{"compound": "monoclinic Bi₂Sb₂STe₅", "space_group": "Cm, monoclinic", "system": "neutral V(Te) defect (site 1 of 5), 30-atom cell", "method": "PBEsol+D3", "computed maximum bandgap in the neighbourhood of the Fermi energy [eV]": 0.214, "computed gap between the highest occupied and lowest unoccupied levels [eV]": 0.214}
{"compound": "monoclinic Sn₂TeSSe₂", "space_group": "P2/m, monoclinic", "method": "r²SCAN+D3(BJ)", "remark": "doubtful: it includes the strain energy of another functional's geometry", "heat of formation [eV atom⁻¹]": -0.37}
{"compound": "Sr2HfZrO6", "space_group": "I4/m", "method": "LAK", "conduction-band effective mass [m_0]": 0.69}
{"compound": "Heusler Co₂FeSi", "method": "PBE", "cell volume per atom [A^3/atom]": 11.1}
{"compound": "RhO2", "space_group": "P42/mnm", "method": "MACE-MPA-0 (machine-learned potential)", "cell volume per atom [A^3/atom]": 10.9}
{"compound": "AuGa₂", "system": "film, in (111) orientation,, about 14 Å thick, with Sb for the outermost Ga", "method": "PBEsol", "average distance from each atom to its closest neighbor [Å]": 2.646, "distance between the outermost atomic planes [Å]": 12.84, "distance from a substituted site to the nearest host atom in the film [Å]": 2.764}
{"compound": "cubic lanthanum hexaboride (LaB₆)", "space_group": "Pm3̄m, cubic", "system": "(110)-oriented surface, 8.8 Å film", "method": "PBE", "density of states within about 0.2 eV of the Fermi energy [states/eV per atom]": 0.304}
{"compound": "CdZnO2", "system": "(11-20) film, about 8 Å thick (on the ordered crystal's own axes)", "method": "HSE06@PBE", "computed minimum direct band gap [eV]": 2.110}
{"compound": "IrPt", "system": "film, in (010) orientation,, about 8 Å thick", "method": "PBE", "density of states within about 0.2 eV of the Fermi energy [states/eV per atom]": 1.361}
{"compound": "monoclinic Hf₅C₂N₃", "space_group": "C2/m, monoclinic", "system": "O(N) defect (site 2 of 2), 1 in 9", "method": "PBE", "density of states within about 0.4 eV of the Fermi energy [states/eV per atom]": 0.244}
{"compound": "CaMgSi", "space_group": "Pnma", "system": "(010) surface, 8.8 Å film", "method": "PET-OMat-S+D3(BJ) (machine-learned potential)", "surface energy γ [J m-2]": 1.23}
{"compound": "TaMoTe₂Se₂", "system": "two-dimensional structure", "method": "r2SCAN", "heat of formation [eV atom⁻¹]": -0.55}
{"compound": "tetragonal MgPbO₂", "space_group": "P4mm, tetragonal", "system": "two-dimensional structure, 1 layer", "method": "r²SCAN+rVV10", "remark": "doubtful", "EA [eV]": 1.80}
{"compound": "tetragonal tungsten digermanide (WGe₂)", "space_group": "I4/mmm, tetragonal", "system": "(001)-oriented surface, 16.4 Å film", "method": "PBEsol", "average distance from each atom to its closest neighbor [Å]": 2.674, "slab thickness between the outermost nuclei [Å]": 15.06, "minimum interatomic distance [Å]": 2.657}
{"compound": "tetragonal BaSrBiCl (110)", "space_group": "P4/mmm, tetragonal", "system": "6.6 Å film", "method": "r2SCAN", "computed minimum direct band gap [eV]": 1.055}
{"compound": "orthorhombic Mg₃SbAs", "space_group": "Pmm2, orthorhombic", "method": "PBE", "computed band-gap energy [eV]": 0.46}
{"compound": "orthorhombic titanium monosilicide (TiSi)", "space_group": "Cmmm, orthorhombic", "method": "PBE", "density of states within about 0.2 eV of the Fermi energy [states/eV per atom]": 0.565}
{"compound": "monoclinic WMoS₄", "space_group": "Cm, monoclinic", "system": "two-dimensional structure, 2 layers", "method": "HSE06@PBE", "remark": "doubtful", "ionisation energy [eV]": 5.55}
{"compound": "lead chloride (PbCl₂)", "system": "Te(Cl) defect in a sheet, 12.5% Te", "method": "PBEsol", "distance between the outermost atomic planes [Å]": 3.597, "mean dopant-site bond length (CN = 3) [Å]": 3.119, "per-atom area change ΔA/A0 [%]": -0.694}
{"compound": "orthorhombic Cu₂InAlO₄", "space_group": "Pnnm, orthorhombic", "method": "MACE-MPA-0+D3(BJ) (machine-learned potential)", "heat of formation [eV atom⁻¹]": -1.69}
{"compound": "trigonal WMoSeTe₃", "space_group": "P3m1, trigonal", "system": "neutral V(Mo) defect, 24-atom cell, from the pure elements", "method": "SevenNet-l3i5 (machine-learned potential)", "remark": "doubtful: it includes the strain energy of another functional's geometry", "defect formation enthalpy ΔHf [eV]": 2.46}
{"compound": "hexagonal CoCu", "space_group": "P6̄m2, hexagonal", "method": "SevenNet-0 (machine-learned potential)", "bulk modulus B [GPa]": 143}
{"compound": "monoclinic Fe₃Ni₃Au₂", "space_group": "P2/m, monoclinic", "method": "PET-OMat-S (machine-learned potential)", "G_Hill [GPa]": 50.64, "aggregate Young's modulus Y (VRH) [GPa]": 137.5, "highest phonon frequency at q = 0 for the cell used in the calculation [cm⁻¹]": 264.2}
{"compound": "orthorhombic CaMgF₄ (010)", "space_group": "Cmmm, orthorhombic", "system": "10.7 Å film", "method": "HSE06@PBE", "computed band-gap energy [eV]": 7.78}
{"compound": "Janus SnSSe", "space_group": "P3m1", "system": "sheet, 3 layers", "method": "r2SCAN", "remark": "doubtful", "EA [eV]": 5.07}
{"compound": "cadmium telluride (CdTe)", "system": "film, in (101̄0) orientation,, about 12 Å thick", "method": "SCAN", "ionisation energy [eV]": 5.53}
{"compound": "orthorhombic TiGeSi (010)", "space_group": "Imm2, orthorhombic", "system": "7.0 Å film", "method": "r2SCAN", "density of states within about 0.2 eV of the Fermi energy [states/eV per atom]": 0.510}
{"compound": "trigonal MgZn₂O₃", "space_group": "P3m1, trigonal", "system": "Cu(Mg) defect (site 2 of 2), 1 in 6", "method": "PBE+U", "net spin magnetization integrated over the cell [Bohr magnetons]": 1, "largest on-site spin moment [Bohr magnetons]": 0.723}
{"compound": "cubic Zr₄C₃N", "space_group": "Pm3̄m, cubic", "method": "rSCAN", "remark": "doubtful: it includes the strain energy of another functional's geometry", "heat of formation [eV atom⁻¹]": -1.35}
{"compound": "orthorhombic Hf₂ZrAl", "space_group": "Pmm2, orthorhombic", "method": "PW91", "density of states within about 0.4 eV of the Fermi energy [states/eV per atom]": 0.941}
{"compound": "ilmenite-type zinc metatitanate (0001)", "system": "4.6 Å film", "method": "r2SCAN", "average distance from each atom to its closest neighbor [Å]": 1.880, "slab thickness between the outermost nuclei [Å]": 2.927, "minimum interatomic distance [Å]": 1.873}
{"compound": "trigonal Hf₂S₃Se", "space_group": "P3m1, trigonal", "system": "neutral Hfᵢ defect, 24-atom cell, from the pure elements", "method": "PBE+D3(BJ)", "remark": "doubtful", "defect formation enthalpy ΔHf [eV]": -1.58}